formula  case  method  remark  result
the reaction NH3* → NH2* + H* on Mo(110) precovered with 1.1 PhEt per nm²  1.75 nm² cell, PhEt: ethylbenzene  r2SCAN+rVV10//rev-vdW-DF2  the same calculation in rev-vdW-DF2 missed its lab check on clean surfaces' barriers  activation barrier from the adsorbed reactant 0.77 eV; reverse activation barrier from the separately adsorbed products 1.74 eV
loss of one H atom from adsorbed CH3C(CH)CHC(CH3)CH2O to the Ru(0001) surface, leaving CH3C(C)CHC(CH3)CH2O* and H*  -  r2SCAN+rVV10//rev-vdW-DF2  the same calculation in rev-vdW-DF2 missed its lab check  activation barrier from the adsorbed reactant 0.21 eV